First-principles data

At the r2SCAN+rVV10 level, a loss peak (mostly the umbrella of CH3 bonded to Si) in the infrared difference spectrum (after less before, reacting groups only, field normal to the surface, 20 cm-1 line width) of the step O-SiMe3* + AlMe3 → O-AlMe2* + SiMe4 (earlier: SiMe3(NMe2) binds at O-H and loses NMe2 as HNMe2) on α-cristobalite SiO₂(101) with a single-silanol density of 4.9 nm⁻² (simulation cell of 1.6 nm²) (remark: such values missed their lab check in r2SCAN+rVV10; the product may have lower forms) shows a harmonic frequency of 1275 1/cm.